rSCAN run on Hf1 S1 Se1, 2D form, 2L, parallel, top-layer S over bottom-layer Hf (remark: doubtful) finished: electron affinity χ = 5.26 eV